DFT results

1. gaseous WF5(OtBu)⁺, doublet, cation of: (tert-butoxo)pentafluorotungsten: ωB97X-D3(BJ) (remark: the ion is at best metastable) zero-point vibrational energy (ZPVE) 3.697 eV
2. W (110), bare, reaction Mo(NMe2)4 → Mo(NMe2)3* + NMe2* (Mo(NMe2)4 = tetrakis(dimethylamido)molybdenum) at a full inhibitor layer of (dimethylamino)trimethylsilane (bound by SiMe3(NMe2) → SiC5H14N* + ½ H2; 2.0 per nm²), less one molecule per cell,, cell footprint 1.48 nm²: r²SCAN+rVV10 atoms-in-molecules (AIM) charge of the reacting W atom at the transition state 0.24 e, atoms-in-molecules (AIM) charge of the reacting Mo atom at the transition state 1.11 e, atoms-in-molecules (AIM) charge of the reacting N atom at the transition state -1.19 e
3. Σ75 (3 -4 0)/(2 -11 10) asymmetric GB (52.2°) of CsCl-type NiAl with Al occupying Ni sites, most stable configuration found, antisite areal density 1.63 nm⁻²: LAK + Landauer transport (remark: the same calculation in r2SCAN missed its lab check on pure metals' clean boundaries; a lower structure may exist; may not be converged) resistance-area product 0.765 fΩ m², mean electron reflection probability for incidence from the (3 -4 0) grain 43.8 %, mean electron reflection probability for incidence from the (2 -11 10) grain 44.4 %, ballistic Landauer conductance per unit area 0.5758 ×10¹⁵ S/m²
4. the aqueous cleavage of the Sn-O bond of Sn(OH)3-OSn(OH)3 (a cluster model of SnO2) by HF, 3 further explicit waters, etchant at 1 mol/L, a path on which the metal first binds the new group: LC-ωPBE-D3(BJ)/SMD//B3LYP-D4 (remark: this method missed its lab check; the change with temperature is unreliable; the metal has fewer neighbors than in many solids, so may react far more easily than its film; the metal may hold too few waters; ωB97M-V's barriers on metals are below measured ones; forms with a further bridge, which can be much lower, were left out) lg(k/s⁻¹) per bond from Eyring theory at 80 °C and c(etchant) = 1 mol/L 5.5
5. reaction Co(CH3C(O)CHC(CH2)O)* → Co* + CH3C(O)CHC(CH2)O* on Co/Si-terminated CoSi(100): rev-vdW-DF2 (remark: this method missed its lab check; DFT didn't follow the whole path) activation energy from the adsorbed reactant 1.26 eV
6. clean TiN(100) surface, tricarbonyl(1,3-cyclohexadiene)ruthenium adsorbed on a full inhibitor layer of acetic acid (bound by AcOH → C2H3O2* + ½ H2; 5.6 per nm²), less one molecule per cell,, cell footprint 1.78 nm²: transition-state theory on optB88-vdW//r²SCAN+rVV10 (remark: not checked against measurements; with estimated vibrations) E_a(molecular desorption, 250 °C) in the Arrhenius rate law 1.41 eV, base-10 logarithm of the rate constant for desorption of the intact molecule in s⁻¹ at 150 °C 2.9, base-10 logarithm of the rate constant for desorption of the intact molecule in s⁻¹ at 250 °C 6.2, base-10 logarithm of the rate constant for desorption of the intact molecule in s⁻¹ at 350 °C 8.3
7. the gas-phase dissociative electron attachment e⁻ + Ru(EtCp)2 → Ru(EtCp) + EtCp⁻: r²SCAN-D4//ωB97X-D3(BJ) (remark: not checked against measurements) 0 K thermochemical threshold energy 4.24 eV
8. amorphous Al2O3 layer between (110)-oriented molybdenum electrodes with an additional 6.2 oxygen atoms per square nanometre, Al atom (bonded to 6 O at 1.87 to 2.09 Å; bonded to the added O; 3.3 Å into the amorphous Al2O3 from the electrode's outer plane) at interstitial O (3.5 Å into the amorphous Al2O3 from the electrode's outer plane) in a stack: r²SCAN ΔSCF (remark: atoms' shifts narrowly missed their lab check; one small model of the interface; the stack has a lower, rebuilt form; includes a wider rearrangement of the stack; the frozen core made Al's shifts 12% off in test molecules) XPS binding-energy shift of Al 2p from the same atom's defect-free value -0.31 eV
9. InGaZnO4 (amorphous), O atom (bonded to 1 In, 1 Ga and 1 Zn; to 1 In, 1 Ga and 2 Zn without the defect; 2.39 Å from the defect) at an O vacancy (charge +2; the missing O was bonded to 3 In and 1 Ga; nearest metals In at 2.2 Å, Ga at 2.2 Å, In at 2.4 Å, In at 2.9 Å and Zn at 3.5 Å): LAK on r²SCAN geometries (remark: such values missed their lab check; a learned potential made the glass) C_Q(¹⁷O) 4.91 MHz
10. gaseous ZnEt(OiPr), name: ethyl(isopropoxo)zinc: PBE0-D3(BJ)//ωB97X-D3(BJ) (remark: not checked against measurements) vertical ionization potential 8.93 eV, adiabatic ionization energy 8.56 eV
11. β-Si3N4(0001) surface with 6.0 NH2 and 6.0 NH groups per nm², surface N atom (bonded to Si, and to Mo of the adsorbate; accepting an H bond from N; 0.1 Å below the adsorbate-free surface's top heavy atom) beside the adsorbed product of the step N-H* + MoF6 → N-MoF5* + HF, adsorbate coverage of 0.67 per nm²: r²SCAN ΔSCF on r²SCAN+rVV10 geometries (remark: its lab check passed, but had no case like this; the product may have lower forms) N 1s initial-state shift vs. the substrate line 0.46 eV
12. dissociative attachment process e + RuF4 → F + RuF3⁻ in the gas phase: B2GP-PLYP-D3(BJ)//ωB97X-D3(BJ) (remark: not checked against measurements) 0 K thermochemical threshold energy 0.43 eV